HSE06 run on MgZnO2 (space group Pmc2_1, No. 26), Na_{i}, ordered alloy (remark: a lower state may be missing; this method missed its lab check) finished: highest stable charge = 1 e, lowest stable charge = 0.00 e
r2SCAN+rVV10 run on Al4Sb3As (space group P-43m), Ni on Al's site, an ordered alloy finished: Bader charge of the Ni atom (defect charge -1) = 0.19 e
r2SCAN ΔSCF on r2SCAN+rVV10 geometries run on clean (-111) face of HfO2 in the monoclinic phase, surface O atom (bonded to 2 Hf, and to Co of the adsorbate; 0.1 Å above the adsorbate-free surface's top heavy atom) beside reacted dicobalt hexacarbonyl tert-butylacetylene (rearranged), 0.76 nm⁻² coverage (remark: its lab check passed, but had no case like this; other products may be lower; less sure, as electrons probably drifted into a level that the hole pulls down) finished: core-level O 1s binding energy (from the vacuum level of the adsorbate-free surface, calibrated to one measured line) = 534.90 eV, core-level O 1s binding-energy shift (relative to the substrate's own line) = -0.58 eV, final-state (screening) part of the O 1s shift (relative to the substrate's own line) = -0.20 eV
harmonic transition-state theory on r2SCAN+rVV10//rev-vdW-DF2 run on CCCHCHCO(a) → CCHCHCC(a) + O(a) on the Ir(100) facet (remark: the same calculation in rev-vdW-DF2 missed its lab check on barriers) finished: log10 of the forward rate constant in s⁻¹ (200 °C) = 4.6, log10 of the forward rate constant in s⁻¹ (300 °C) = 5.9, log10 of the forward rate constant in s⁻¹ (400 °C) = 6.9, log10 of the backward rate constant in s⁻¹ (300 °C, per site at unit coverages) = 7.0
r2SCAN on r2SCAN+rVV10 geometries run on clean bixbyite In2O3(111) surface, surface O atom (bonded to 2 In, and to N of the adsorbate; 0.1 Å below the adsorbate-free surface's top heavy atom) beside reacted NF3 (split into NO (with O from the slab, on O) and 3 × F (on In)), 0.56 nm⁻² coverage (remark: other products may be lower; less sure, as electrons probably drifted into a level that the hole pulls down) finished: Bader charge of O (with the core hole, counting its charge) = -0.53 e
ωB97M-V with measured sublimation enthalpies and rev-vdW-DF2's formation energy of the solid run on reaction 9 Cu(P(CH3)3)Cp(g) + 15/2 [AlH(CH3)2]2(g) → Cu9Al4(s) + 3 Al(CH3)2Cp(g) + 8 Al(CH3)3(g) + 6 CpH(g) + 9 P(CH3)3(g) + 9/2 H2(g) (remark: this method missed its lab check) finished: reaction enthalpy at 298 K = -1.26 eV
r2SCAN+rVV10 run on layered hexagonal ZnS alloyed with Mg (16.7% of the cation sublattice), flat layers imposed, zero pressure, one Zn40Mg8S48 SQS (remark: not checked against measurements) finished: energy relative to the wurtzite phase = 300.0 meV per formula unit
r²SCAN run on interstitial Rh atom in a-SiOₓ (x = 1.75), q = 0, average of the lowest-energy sites of the cells (remark: this method missed its lab check; the glass is a bond-switching model) finished: distance from Rh to its nearest atom = 2.16 Å
r2SCAN with half a core hole run on low-density amorphous structure of InGaZnO4 at 5.53 grams per cubic centimetre, O atom (neighbours Ga at 1.84 Å (which has 4 O), Zn at 1.92 Å (4 O), In at 2.07 Å (5 O)), quenched structure 8, no defects, broadening of 1 eV, energy axis shifted so the ZnO peak matches experiment (remark: not checked against measurements; a learned potential made the glass) finished: peak cross-section of the O K-edge absorption (1st of 2 peaks) = 1.45 Mb, peak cross-section of the O K-edge absorption (2nd of 2 peaks) = 1.12 Mb
LAK on r2SCAN geometries run on amorphous gallium zinc oxide with an atomic Ga:Zn ratio of 1:1, Zn atom (neighbours O at 1.91, 1.92, 1.99 and 2.13 Å; nearest metal Zn at 2.77 Å; 3.87 Å from the defect) at an O vacancy (charge +2; the missing O was bonded to 3 Ga; nearest metals Ga at 1.8 Å, Ga at 2.2 Å, Ga at 2.5 Å, Zn at 2.9 Å and Zn at 3.8 Å) (remark: such values missed their lab check; a learned potential made the glass; includes a lasting rearrangement of the glass) finished: quadrupole coupling C_Q of ⁶⁷Zn = 23.0 MHz, field-gradient asymmetry η = 0.55
r2SCAN+rVV10 run on polar orthorhombic (Pca21) HfO2 with Sc on 6.25% of the cation sites and compensating vacancies on 1.56% of the O sites, (111) film at +2% biaxial strain, one quasi-random Hf30Sc2O63 cell, uniform polarization reversal through the tetragonal structure finished: mean travel of the anions relative to the cations = 0.501 Å, effective charge of an anion over its travel = -1.94 e
r2SCAN+rVV10//rev-vdW-DF2 run on reaction Rh(CH2CHCHCH2)(Cp)* → Rh(CH2CHCCH2)(Cp)* + H* on Rh(111) precovered with 12.7 H per nm², simulation cell of 1.57 nm² in the surface plane (remark: the same calculation in rev-vdW-DF2 missed its lab check on clean surfaces' barriers; the barrier may be too high, as the path starts above the reactants' lowest state; the slab's lower magnetic state isn't used) finished: energy of the transition state relative to the gas-phase reactant = -0.67 eV
HSE06 run on polar orthorhombic (Pca21) Hf0.5Zr0.5O2 with Sc on 9.38% of the cation sites and V on 9.38% of the cation sites, stress-free, one quasi-random Hf13Zr13Sc3V3O64 cell, single domain, axis 1 the long one and 3 along the polarization as counted from fluorite (remark: not checked against measurements; uncertain, as one strain is very soft; functionals disagree widely) finished: piezoelectric constant d33 = -0.9 pm/V
HSE06 on r2SCAN geometries run on an extra Co atom in borophosphosilicate glass with three B and two P to 14 Si, charge 0, mean over cells' lowest sites (remark: not checked against measurements; the glass is a bond-switching model) finished: solution energy (against a free Co atom) = -2.01 eV
transition-state theory on r2SCAN+rVV10 run on single Ag adatom on the Nb(110) surface (remark: this method missed its lab check on barriers) finished: rate per path of hopping in the easiest direction (25 °C) = 8.6e+07 s⁻¹, rate per path of hopping in the easiest direction (100 °C) = 5.6e+08 s⁻¹, rate per path of hopping in the easiest direction (250 °C) = 4.8e+09 s⁻¹, rate per path of hopping in the easiest direction (400 °C) = 1.6e+10 s⁻¹
r²SCAN run on monoclinic ZrO2 (space group P21/c), N on O's site next to Sr on Zr's site, charge -1, on the O site with 3 Zr at 2.05 to 2.16 Å (remark: such values missed their lab check) finished: initial-state O 1s binding-energy shift from the perfect crystal (one atom 3.1 Å from the defect's centre, the lower in value of 2 sorts there) = -0.53 eV, initial-state O 1s binding-energy shift from the perfect crystal (one atom 3.1 Å from the defect's centre, the higher in value of 2 sorts there) = -0.43 eV, initial-state O 1s binding-energy shift from the perfect crystal (one atom 3.5 Å from the defect's centre) = -0.27 eV, initial-state O 1s binding-energy shift from the perfect crystal (mean over 2 atoms 3.9 Å from the defect's centre) = -0.60 eV